First-principles data

## L12 Pd3Sc
r2SCAN results
bulk elastic modulus: 159 GPa

## As2BaGa2O7 [R32]
r2SCAN+rVV10 results
bulk elastic modulus: 67 GPa

## Na5O3Rb [P3m1]
PBE results
bulk elastic modulus: 18 GPa

## BCRe3 [P-3m1]
r2SCAN results
bulk elastic modulus: 401 GPa